Calculated properties

r2SCAN predicts that NaCl [P63/mmc] has a net moment of 0.00 μB per atom.
r2SCAN gives NaSi2BO6 [I41/a] a net moment of 0.00 μB per atom.
rev-vdW-DF2 predicts that half-Heusler YPtBi has a net moment of 0.00 μB per atom.
r2SCAN predicts that NaBaSi2O6 [P4/mmm] has a net moment of 0.00 μB per atom.
r2SCAN predicts that InCrHf2Se6 [R-3] (remark: the magnetic order is undecided) has a net moment of 0.30 μB per atom.
r2SCAN+rVV10 predicts that NaPb2SbTe4 [P2/m] has a net moment of 0.00 μB per atom.
r2SCAN+rVV10 predicts that KNaTl2Se4 [I422] has a net moment of 0.00 μB per atom.
r2SCAN+rVV10 predicts that Sr2SnSeS3 [Ama2] has a net moment of 0.00 μB per atom.
r2SCAN gives K3VSe4 [I-43m] a net moment of 0.00 μB per atom.
r2SCAN predicts that Sc5Rh2In4 [Pbam] has a net moment of 0.00 μB per atom.
r2SCAN+rVV10 gives ordered LuMg0.5Cd1.5 [Pmm2] a net moment of 0.00 μB per atom.
r2SCAN gives LaCoBeP2 [I-4m2] a net moment of 0.00 μB per atom.